formula  space group  method  remark  enthalpy of formation [eV atom⁻¹]
MoTi₃N₂  Imm2  revTPSS  doubtful: it includes the strain energy of another functional's geometry  -1.10